DFT results

With r²SCAN, we obtain for VMoNi4 (C2/m, #12) an elastic constant (C44) of 146 GPa, an elastic constant (C55) of 88.1 GPa, an elastic constant (C66) of 157 GPa, an elastic constant (C15) of 56.1 GPa, an elastic constant (C25) of -4.6 GPa and an elastic constant (C35) of -46.0 GPa.
Calculations on C12H24MnN10O10 (P-1, #2) with r²SCAN+rVV10 yield an electrons per atom (filled shells, Mn 3d) of 5.2, a band centre from the valence band top (filled shells, Mn 3d) of -1.54 eV, an electrons per atom (filled shells, C 2p) of 2.3, a band centre from the valence band top (filled shells, C 2p) of -6.99 eV, an electrons per atom (filled shells, O 2p) of 4.9 and a band centre from the valence band top (filled shells, O 2p) of -5.45 eV.